DFT results

Crystal & Space group & Functional & E$_f$ [eV/atom] \\
\hline
Pb6HgS6Se & R3m & r²SCAN & -0.44 \\